First-principles data

Formula & Case & Theory & Remark & Quadrupolar coupling constant of ⁹¹Zr [MHz] & Atomic spin population (Voronoi partitioning) [electrons] \\
\hline
m-ZrO2 & Ge_Zr-C_O, charge -1, spin 1/2, on the O site with 4 Zr at a mean 2.21 Å, about C1 symmetry, nucleus: Zr with 6 O at 2.07 to 2.29 Å and 1 C at 2.50 Å, 2.5 Å from the atom with the most spin & r2SCAN on HSE06 geometries & this charge is never the stable one & -27.3 & 0.009 \\